Within r2SCAN+rVV10, the etch step *In + *OH + HBr(g) → *In-Br + H2O(g) (HBr turning OH into H2O) on bixbyite In₂O₃(111), hydroxylated, bridging OH at 3.4 per nm² (in-plane cell area of 1.78 nm²) (remark: not checked against measurements; no saddle was found) is found to have an activation barrier (from the start of the path) of 0.00 eV. Mg(Al)-Si(Al) in theta-Al₂O₃ (charge +1, spin 1/2, on the Al site with 4 O at a mean 1.77 Å and the Al site with 6 O at a mean 1.93 Å, about C1 symmetry, nucleus: Al with 6 O at 1.87 to 1.96 Å, 1.96 Å from the atom with the most spin) was studied in PBEsol on HSE06 geometries (remark: HSE06, which gave the structure, may spread the hole too far), where its quadrupole coupling eQVzz/h of ²⁷Al equals 2.92 MHz and its net spin on the atom (in its Voronoi cell) equals -0.004 electrons.